CaBe2Ge2-type Ir2YSi2, r2SCAN-relaxed structure | DFT-r2SCAN | ρ₀λ product along a (constant mean free path approximation) 11.9 ×10⁻¹⁶ Ω m² | product of bulk resistivity and electron mean free path for current along c, with constant mean free path 43.7 ×10⁻¹⁶ Ω m² | ρλ product (constant mean free path, from the direction-averaged conductivity) 15.7 ×10⁻¹⁶ Ω m²
interstitial H in amorphous In-Ga-Zn oxide (In:Ga:Zn = 1:3:6), mean over sites | HISS (remark: a learned potential made the glass; not checked against measurements; only 16 of 32 sites gave a value; a larger cell would probably lower r2SCAN's barrier at some sites) | minimum barrier for a single hop converting M–H to hydroxyl, q = -1 1.47 eV
hydroxylated alpha-Al2O3 (0001) carrying 15.3 × 10¹⁴ bridging OH/cm², band of the bend of OH bonded to two Al (the higher in wavenumber of 2 such; one mode per cell) at the reacting site before the step O-H* + SiH3(NSi2H6) → O-SiH3* + disilazane, 1.4 nm² per periodic cell | DFT-PBEsol (remark: not checked against measurements; rough, from few k-points) | IR intensity per cell summed over both in-plane directions 51 km/mol
a-In–Ga–Zn–O with cation ratio In:Ga:Zn = 3:1:1, Zn atom (bonded to 4 O; 3.40 Å from the defect) at an O vacancy holding one H (charge +1; as H on metal; the missing O was bonded to 3 In; nearest metals In at 2.0 Å, In at 2.1 Å, In at 2.2 Å, In at 3.2 Å and Ga at 3.6 Å) | LAK on r²SCAN geometries (remark: such values missed their lab check; a learned potential made the glass) | nuclear quadrupole coupling constant C_Q of ⁶⁷Zn 21.7 MHz
monoclinic hafnium dioxide, oxygen vacancy (V_{O}), O site surrounded by 4 Hf atoms averaging 2.20 Å away, m_tot(q = -1) = 1 μB, m_tot(q = -2) = 2 μB | DD-r²SCAN (remark: the spin is unsure; from an extrapolated curve; such values missed their lab check) | ΔE_rel at q = -2, initial geometry q = -1 0.68 eV | Huang–Rhys S of the final charge state -2 after a vertical transition at the geometry of charge state -1 18
cubic yttrium(III) oxide (Ia-3), zinc substitutional on yttrium (Zn_{Y}), 24d Wyckoff site with 6 oxygen neighbors, average site–O distance 2.28 Å | DFT-HSE06 (remark: this charge state isn't settled) | minimum Zn–O interatomic distance in charge state +3 1.94 Å | Zn off-site displacement, q = +3 0.71 Å
solid-state AsI3, molecular crystal, sp. gr. R-3, Z(primitive) = 2 | PBE0-D4//rev-vdW-DF2 (remark: the same calculation in rev-vdW-DF2 missed its lab check on differences between like compounds; the crystal's bond lengths may be wrong, to judge by measurements; the molecule's bonding changes as it leaves the crystal) | static sublimation energy without vibrational contributions 103.2 kJ mol⁻¹ | enthalpy of sublimation at 298 K 98.4 kJ mol⁻¹ | D4 dispersion contribution to the static sublimation energy 106.9 kJ mol⁻¹
wurtzite aluminium nitride (P63mc), hydrogen substitutional on nitrogen (H_{N}), q = -1, spin 1/2, relaxed to a structure like H_i + adjacent vacancy, phonon-electron scattering omitted, mean over directions | HSE06 (partly with r²SCAN force constants) + T-matrix and Boltzmann transport (remark: the same calculation in r2SCAN missed its lab check on dopants that give free carriers; the defect's scattering is probably a little low; leaves out scattering by the defect's spin or reorientation; the change in the bonds probably reaches beyond the atoms calculated; from a small supercell, whose images affect the defect strongly; rough, as a distortion around the defect is nearly unstable) | defect concentration giving Δκ_L/κ_L,0 = −10% at 300 K 2.1e+18 cm^-3 | defect concentration giving Δκ_L/κ_L,0 = −50% at 300 K 3.3e+19 cm^-3
Si-terminated C54-TiSi2(111) with subsurface interstitial N, axes a < b < c, 1.5 N atoms/nm², most stable site 2.15 to 4.3 Å deep | rev-vdW-DF2 (remark: this method missed its lab check on pure metals; the clean surface is partly reconstructed) | solution energy of nitrogen with respect to gaseous NH3 less 3/2 H2 (exothermic negative) 1.09 eV | ΔE relative to on-surface N 1.56 eV
I/Pt(111) with 7.5 I atoms nm⁻² adsorbed on the originally clean surface, removal of one surface atom as PtI(g), 0.80 nm² slab cell | rev-vdW-DF2//r²SCAN+rVV10 (remark: not checked against measurements; a rebuilt layer, which a real surface needn't reach; an upper bound) | minimum removal energy over the sites sampled, any ligands coming from the surface 4.69 eV
amorphous In-Ga oxide (In:Ga = 1:5), In atom (with a share of the trapped electrons; neighbours O at 2.11, 2.17, 2.28, 2.28 and 2.46 Å; nearest metal Ga at 2.81 Å; 2.15 Å from the defect) at an O vacancy (charge 0; the missing O was bonded to 1 In and 3 Ga; nearest metals Ga at 1.3 Å, In at 2.2 Å, Ga at 2.4 Å, Ga at 3.0 Å and In at 3.5 Å) | LAK ΔSCF on r²SCAN geometries (remark: not checked against measurements; a learned potential made the glass) | ΔBE(In 3d) relative to the In mean in the defect-free film -0.47 eV
Σ41 (910)[001] symmetric tilt grain boundary in bcc Ta | RPBE (remark: the same calculation in r2SCAN missed its lab check; a lower structure may exist) | grain boundary energy 0.956 J/m²
a-Ta2O5 (4.7 OH/nm²), reaction Ru(tmm)(CO)3 → Ru(tmm)(CO)2* + CO (Ru(tmm)(CO)3 = tricarbonyl(trimethylenemethane)ruthenium) at a full inhibitor layer of butanethiol (bound by BuSH + OH* → C4H9S* + H2O; 3.1 per nm²), less one molecule per cell,, 1.27 nm² surface unit cell, gas-phase pressure of 10 Pa | transition-state theory on r²SCAN+rVV10 (remark: not checked against measurements; an unconfirmed saddle; one patch of a glass that a learned potential made; the slab has a lower form; with estimated vibrations) | log₁₀ of the net reaction rate per surface site (s⁻¹) at 150 °C, side reactions ignored -16.6 | log₁₀ of the net reaction rate per surface site (s⁻¹) at 250 °C, side reactions ignored -13.6 | log₁₀ of the net reaction rate per surface site (s⁻¹) at 350 °C, side reactions ignored -11.5
reaction Rh(C2H4)2Cp(g) + 49/4 O2(g) → Rh(s) + 9 CO2(g) + 13/2 H2O(g) | optB88-vdW//rev-vdW-DF2 (remark: this method missed its lab check, putting depositions too far uphill) | electronic contribution to the reaction energy -51.94 eV | Gibbs free energy change at 200 °C for gaseous reactants and products each at 1 bar -52.78 eV | Gibbs free energy change at 300 °C for gaseous reactants and products each at 1 bar -53.03 eV | Gibbs free energy change at 400 °C for gaseous reactants and products each at 1 bar -53.28 eV
amorphous WO3 with 4.1 OH/nm² (model of the native oxide on W), reaction O-H* + HfCl4 → O-HfCl3* + HCl at a full inhibitor layer of (dimethylamino)trimethylsilane (bound by SiMe3(NMe2) + H* → SiC3H9* + C2H7N; 2.7 per nm²), 1.46 nm² surface unit cell, gas-phase pressure of 10 Pa | transition-state theory on r²SCAN+rVV10 (remark: not checked against measurements; from a constrained structure, not a true saddle; one patch of a glass that a learned potential made; the true top may be higher; with estimated vibrations) | log₁₀ of the net reaction rate per surface site (s⁻¹) at 150 °C, side reactions ignored -15.2 | log₁₀ of the net reaction rate per surface site (s⁻¹) at 250 °C, side reactions ignored -12.4 | log₁₀ of the net reaction rate per surface site (s⁻¹) at 350 °C, side reactions ignored -10.6
amorphous SiO2 with 4.1 OH per nm², reaction [CH3O3S]* + MoCl5 → Cl* + [CH3O3S]MoCl4 at a full inhibitor layer of methanesulfonic acid (bound by MeSO3H + OH* → CH3SO3* + H2O; 3.4 per nm²), 1.45 nm² cell, gas at 10 Pa | transition-state theory on optB88-vdW//r²SCAN+rVV10 (remark: not checked against measurements; one patch of a glass that a learned potential made; the slab has a lower form; with estimated vibrations) | log10 of the rate coefficient for desorption of the gaseous product in s⁻¹ at 400 °C 11.9
ruthenium monoaluminide (Pm-3m), hafnium substitutional on aluminum (Hf_{Al}) | RPBE + defect scattering theory (remark: not checked against measurements) | specific residual resistivity (dilute limit) 3.59 μΩ cm per at.%
gas-phase reaction [In(NMe2)3]2 → 2 In(NMe2)3 | a collision-limit estimate on PBE0-D3(BJ) (remark: not checked against measurements) | log10(k∞,max/s⁻¹) at 200 °C -0.6 | log10(k∞,max/s⁻¹) at 300 °C 3.0 | log10(k∞,max/s⁻¹) at 400 °C 5.5
gaseous HfCp2(OMe)⁻, singlet, anion of: bis(cyclopentadienyl)(methoxo)hafnium | ωB97M-V//ωB97X-D3(BJ) (remark: more diffuse functions might bind the anion more; the ion is at best metastable) | ΔE_elec(triplet − singlet) 0.48 eV
1H-MoTe2 monolayer, free-standing, with one top-side Te point vacancy and one Li atom, at the saddle point for penetration through the sheet | r²SCAN+rVV10 | ΔE_def(sheet) 1.21 eV
InGaZnO4 in the amorphous state, Zn atom (bonded to 3 O; to 4 O without the defect; 2.11 Å from the defect) at an O vacancy (charge 0; the missing O was bonded to 2 Ga and 1 Zn; nearest metals Ga at 1.1 Å, Zn at 2.1 Å, Ga at 2.8 Å, Ga at 3.0 Å and Ga at 3.2 Å) | LAK on r²SCAN geometries (remark: such values missed their lab check; a learned potential made the glass) | nuclear quadrupole coupling constant C_Q of ⁶⁷Zn 55.3 MHz
NH2* + O* -> NH* + OH* step on the Si-terminated TaSi2(10-12) slab | harmonic transition-state theory on RPBE//rev-vdW-DF2 (remark: the surface itself rearranges; the barrier may be too low, as DFT didn't follow the whole path) | log10 of the forward rate constant in site⁻¹ s⁻¹ at 200 °C and unit coverages 2.7 | log10 of the forward rate constant in site⁻¹ s⁻¹ at 300 °C and unit coverages 4.4 | log10 of the forward rate constant in site⁻¹ s⁻¹ at 400 °C and unit coverages 5.7 | 300 °C reverse rate constant per site at unit coverages, log10(k/s⁻¹) 8.3
SiClN(CH3)2 adsorbed on Si-terminated IrSi(011) (axes b < a < c) | rev-vdW-DF2 (remark: this method missed its lab check) | E_f vs. CH4(g), NH3(g), SiH4(g), HCl(g) and H2(g) -1.84 eV
an antiparallel bilayer of ZrSe2 sliding from AbC AcB to AbC BaC stacking, at +2% biaxial strain, sites lettered from the bottom, anions in capitals | rev-vdW-DF2 (remark: not checked against measurements) | cell parameter a (kept at the isolated-layer value, including the applied strain) 3.844 Å | Δ(V_vac,top − V_vac,bottom) -140.2 mV | switchable 2D polarisation (half the magnitude of the change in vertical dipole per unit area) 0.621 pC/m | 2D stiffness coefficient C11 of a single layer 59.4 N/m | 2D stiffness coefficient C12 of a single layer 8.8 N/m
a free-standing (101) film of 5 cation layers cut from tetragonal (P42/nmc) ZrO2, indexed on a 3.6 × 3.6 × 5.2 Å cell, at -3% biaxial strain, bare | one-shot HSE06 on r²SCAN+rVV10 orbitals and geometries (remark: not checked against measurements) | surface energy σ (mean of both faces, relative to the equally strained crystal) 1.08 J/m² | ΔE vs. unstrained bulk m-phase (P21/c) 381.8 meV per cation | energy of the bulk counterpart under the same strain above the strain-free bulk P21/c phase 94.1 meV per cation
hydrogenated amorphous SiC with 42 atomic percent hydrogen (simulated as Si40C44H60), reaction Si-Si + HF → Si-F + H-Si of one molecule with one Si-Si bond, lowest value found among bonds of this type | rev-vdW-DF2 on r²SCAN+rVV10 geometries (remark: barely checked against measurements; the glass is a bond-switching model; probably about 0.2 eV too low, to judge by coupled cluster on molecules) | TS energy (relative to the isolated molecule and bare glass) 0.70 eV
(001)Si/HfO2 structure, O atom (bonded to 3 Hf at 2.06 to 2.15 Å; 3.7 Å from the defect's centre; 2.6 Å into the amorphous HfO2 from the interface) at an O vacancy (charge 0; 4.2 Å into the amorphous HfO2 from the interface) in a stack | HSE06 ΔSCF (remark: atoms' shifts narrowly missed their lab check; one small model of the interface) | E_B − ⟨E_B⟩ for O 1s (average taken inside the amorphous HfO2 without the defect) -0.34 eV
pre-reactive complex for the silylation reaction RuCl2(CO)3 + SiH4 → Ru(SiH3)Cl(CO)3 + HCl in the gas phase, spin singlet | ωB97X-D3(BJ) | molar entropy at 298 K and 1 bar referenced to the isolated reactants -142.2 J/(mol K) | ruthenium–hydrogen interatomic distance for the additional bond joining the reactants 1.74 Å | MBO of the extra Ru–H bond between the two reactants 0.36 | chlorine–silicon interatomic distance for the additional bond joining the reactants 2.96 Å | MBO of the extra Cl–Si bond between the two reactants 0.12 | net Hirshfeld charge on the first reactant moiety -0.06 e
AlHf (Cmcm), aluminum interstitial (Al_{i}), most stable open-site configuration found, dumbbells excluded | PBEsol + dilute-defect thermodynamics with r²SCAN vibrations (remark: not checked against measurements) | log₁₀ of the thermal-equilibrium defect concentration per lattice site at 400 °C at exact stoichiometry -21.9 | log10 c_eq (per lattice site) at 400 °C, Al-rich by 0.2 at.% -19.1 | log10 c_eq (per lattice site) at 400 °C, Hf-rich by 0.2 at.% -24.8
Si(111), with one H on each top Si atom, after replacing 0.9 H per nm² by I, 1.15 nm² cell | HSE06//r²SCAN+rVV10 (remark: r2SCAN+rVV10 missed its lab check on level shifts) | slab VBM vs. vacuum -5.34 eV | LUMO level of the slab relative to vacuum -3.63 eV
reaction MoH2Cp2* → MoHCp2* + H* on Si-terminated tetragonal MoSi2(112) precovered with 15.7 Si per nm², slab cell with a surface area of 1.65 nm² | optB88-vdW//rev-vdW-DF2 (remark: the same calculation in rev-vdW-DF2 missed its lab check on clean surfaces' barriers; the surface itself rearranges; the layer rearranges into a lower form than its reference; an adsorbed state may be short-lived; the barrier may be far too high, as the path may not begin at the reactant's lowest pose; the search may have missed a lower arrangement of the layer; the layer is metastable) | forward activation barrier from the adsorbed reactant 1.70 eV
neutral H loss channel in DEA to gaseous GaH2(OH2) leaving GaH(OH2)⁻ as a loosely bound complex | r²SCAN-D4//ωB97X-D3(BJ) (remark: not checked against measurements) | thermodynamic threshold (T = 0 K) 1.52 eV